| Compound | Case | Functional | Remark | Result |
|---|---|---|---|---|
| V_O in a-InGaZnO4 (cooling rate 3 K/ps) | N = 168 atoms, sample 7, EF − E_CBM = 0, with respect to ½O2 | HSE06 (relaxed in HSE06) | a learned potential made the glass; not checked against measurements | E_f + Em (lowest formation energy, long-range migration barrier), q = +2 4.11 eV |
| interstitial H in non-crystalline In-Ga oxide of metal ratio In:Ga = 1:1 | N = 180 atoms, sample 3, EF − E_CBM = 0, with respect to ½H2 | DFT-HSE06 | a learned potential made the glass; the activation energy is too high, to judge by measurements | E_f + Em (lowest formation energy, long-range migration barrier), q = +1 0.40 eV |
| interstitial H in amorphous In-Ga-Zn oxide (In:Ga:Zn = 3:2:1) | 174-atom sample no. 8, Fermi level at the conduction band minimum, against ½H2 | HISS | a learned potential made the glass; the activation energy is too high, to judge by measurements | E_f + Em (lowest formation energy, long-range migration barrier), q = +1 0.57 eV |
| interstitial H in non-crystalline In-Zn oxide of metal ratio In:Zn = 1:3 | N = 153 atoms, sample 4, EF − E_CBM = 0, with respect to ½H2 | HISS | a learned potential made the glass; the activation energy is too high, to judge by measurements; the highest saddle's energy is only estimated | E_f + Em (lowest formation energy, long-range migration barrier), q = +1 0.58 eV |
| O vacancy in amorphous In–Zn–O with a cation ratio In:Zn of 2:1 | N = 168 atoms, sample 7, EF − E_CBM = 0, with respect to ½O2 | HISS | a learned potential made the glass; not checked against measurements; corrected for the glass's own relaxation | E_f + Em (lowest formation energy, long-range migration barrier), q = +2 3.70 eV |
| interstitial H in non-crystalline In-Ga oxide of metal ratio In:Ga = 1:5 | N = 180 atoms, sample 6, EF − E_CBM = 0, with respect to ½H2 | DD-PBE0 | a learned potential made the glass; the activation energy is too high, to judge by measurements | E_f + Em (lowest formation energy, long-range migration barrier), q = +1 1.38 eV |
| interstitial hydrogen in amorphous Ga2O3 | N = 180 atoms, sample 1, EF − E_CBM = 0, with respect to ½H2 | DFT-r2SCAN | a learned potential made the glass; the activation energy is too high, to judge by measurements | E_f + Em (lowest formation energy, long-range migration barrier), q = +1 1.00 eV |
| interstitial H in amorphous In-Ga-Zn oxide (In:Ga:Zn = 1:4:1) | 174-atom sample no. 6, Fermi level at the conduction band minimum, against ½H2 | DFT-HSE06 | a learned potential made the glass; the activation energy is too high, to judge by measurements | E_f + Em (lowest formation energy, long-range migration barrier), q = +1 0.83 eV |